Simulation summary

Calculations on Ag2GaBSe4 (space group I-4) with PET-OMAD-S (machine-learned potential) yield an elastic constant C44 of 16.16 GPa, a highest zone-centre vibration of the computed cell of 535.2 cm⁻¹, a Poisson's ratio (Hill average) of 0.382, a longitudinal speed of sound in a polycrystal of 3.895 km/s, a transverse speed of sound in a polycrystal of 1.703 km/s and an elastic Debye temperature of 206.2 K. With PET-MAD-S 1.6 (machine-learned potential), we obtain for HgGa4P4Te (space group R3m) an elastic constant C44 of 23.06 GPa, a Poisson's ratio (Hill average) of 0.295, a longitudinal speed of sound in a polycrystal of 4.570 km/s, a transverse speed of sound in a polycrystal of 2.465 km/s and an elastic Debye temperature of 289.8 K. With GGA-PBEsol, we obtain for copper cadmium gallium selenide (CuCd2GaSe4) (space group I-4) an elastic constant C44 of 29.96 GPa, a Poisson's ratio (Hill average) of 0.343, a longitudinal speed of sound in a polycrystal of 3.945 km/s, a transverse speed of sound in a polycrystal of 1.930 km/s and an elastic Debye temperature of 222.0 K. Calculations on Ba2OPo (space group P4/nmm) with PET-MAD-S 1.6 (machine-learned potential) yield an elastic constant C44 of 20.84 GPa, a Poisson's ratio (Hill average) of 0.247, a longitudinal speed of sound in a polycrystal of 3.353 km/s, a transverse speed of sound in a polycrystal of 1.942 km/s and an elastic Debye temperature of 200.6 K. Calculations on the La-Au compound LaAu5 (space group P6/mmm) with PET-OMat-S (machine-learned potential) yield an elastic constant C44 of 12.73 GPa, a Poisson's ratio (Hill average) of 0.410, a longitudinal speed of sound in a polycrystal of 3.026 km/s, a transverse speed of sound in a polycrystal of 1.183 km/s and an elastic Debye temperature of 143.6 K. With MACE-MPA-0 (machine-learned potential), we obtain for cadmium nickel tin selenide (CdNiSnSe4) (space group I-4) (remark: not the ground state) an elastic constant C44 of 19.79 GPa, a Poisson's ratio (Hill average) of 0.281, a longitudinal speed of sound in a polycrystal of 2.737 km/s, a transverse speed of sound in a polycrystal of 1.509 km/s and an elastic Debye temperature of 167.8 K. Calculations on zinc scandium aluminum oxide (Zn2ScAl3O8) (space group R-3m) with MACE-MPA-0 (machine-learned potential) yield an elastic constant C44 of 73.60 GPa, a Poisson's ratio (Hill average) of 0.293, a longitudinal speed of sound in a polycrystal of 8.192 km/s, a transverse speed of sound in a polycrystal of 4.429 km/s and an elastic Debye temperature of 674.5 K. Calculations on LaPtCuGa (space group R3m) with MACE-MPA-0 (machine-learned potential) yield an elastic constant C44 of 21.41 GPa, a Poisson's ratio (Hill average) of 0.332, a longitudinal speed of sound in a polycrystal of 3.291 km/s, a transverse speed of sound in a polycrystal of 1.650 km/s and an elastic Debye temperature of 200.7 K. With PET-OMAD-S+D3(BJ) (machine-learned potential), we obtain for CsKSe (space group P4/nmm) an elastic constant C44 of 7.45 GPa, a Poisson's ratio (Hill average) of 0.290, a longitudinal speed of sound in a polycrystal of 2.792 km/s, a transverse speed of sound in a polycrystal of 1.518 km/s and an elastic Debye temperature of 153.2 K. With PET-MAD-S 1.6 (machine-learned potential), we obtain for MgScHf (space group I4mm) an elastic constant C44 of 50.23 GPa, a Poisson's ratio (Hill average) of 0.290, a longitudinal speed of sound in a polycrystal of 3.896 km/s, a transverse speed of sound in a polycrystal of 2.118 km/s and an elastic Debye temperature of 247.8 K. Calculations on CsNbS2 (space group P-6m2) with GGA-PBEsol yield an elastic constant C44 of 40.73 GPa, a Poisson's ratio (Hill average) of 0.244, a longitudinal speed of sound in a polycrystal of 4.994 km/s, a transverse speed of sound in a polycrystal of 2.906 km/s and an elastic Debye temperature of 344.3 K. With PET-OMAD-S (machine-learned potential), we obtain for Ti2NbC2Si (space group P6_3mc) an elastic constant C44 of 160.8 GPa, a Poisson's ratio (Hill average) of 0.239, a longitudinal speed of sound in a polycrystal of 7.998 km/s, a transverse speed of sound in a polycrystal of 4.681 km/s and an elastic Debye temperature of 673.5 K. With MACE-MPA-0 (machine-learned potential), we obtain for indium gallium phosphide (In4GaP5) (space group I-4) an elastic constant C44 of 41.91 GPa, a Poisson's ratio (Hill average) of 0.309, a Vickers hardness (empirical estimate) of 4.668 GPa, a longitudinal speed of sound in a polycrystal of 5.009 km/s, a transverse speed of sound in a polycrystal of 2.634 km/s and an elastic Debye temperature of 298.0 K. With SevenNet-0 (machine-learned potential), we obtain for the Pd-Cu-Sn compound PdCu2Sn4 (space group R-3m) an elastic constant C44 of 20.48 GPa, a Poisson's ratio (Hill average) of 0.410, a longitudinal speed of sound in a polycrystal of 3.357 km/s, a transverse speed of sound in a polycrystal of 1.312 km/s and an elastic Debye temperature of 160.1 K. Calculations on the Ba-Pt-In compound BaPtIn5 (space group P4/mmm) with MACE-MPA-0 (machine-learned potential) yield an elastic constant C44 of 28.14 GPa, a Poisson's ratio (Hill average) of 0.254, a longitudinal speed of sound in a polycrystal of 3.309 km/s, a transverse speed of sound in a polycrystal of 1.901 km/s and an elastic Debye temperature of 209.4 K. Calculations on SrCaNCl (space group R-3m) with PET-OMAD-S+D3(BJ) (machine-learned potential) yield an elastic constant C44 of 40.04 GPa, a Poisson's ratio (Hill average) of 0.243, a longitudinal speed of sound in a polycrystal of 5.507 km/s, a transverse speed of sound in a polycrystal of 3.207 km/s and an elastic Debye temperature of 393.4 K.